According to a learned potential, on a structure that the potential relaxed and DFT didn't, CaScON [R3m] has a volume by a learned potential, on a structure that it relaxed and DFT didn't of 12.54 Å³ per atom, a formation energy by a learned potential, on a structure that it relaxed and DFT didn't of -2.573 eV per atom and an energy above rivals by a learned potential, on a structure that it relaxed and DFT didn't of 138 meV per atom.
According to a learned potential, on a structure that the potential relaxed and DFT didn't, Zr4Co8Sn4C [P42/mmc, tetragonal] has a volume by a learned potential, on a structure that it relaxed and DFT didn't of 14.83 Å³ per atom, a formation energy by a learned potential, on a structure that it relaxed and DFT didn't of -0.285 eV per atom and an energy above rivals by a learned potential, on a structure that it relaxed and DFT didn't of 168 meV per atom.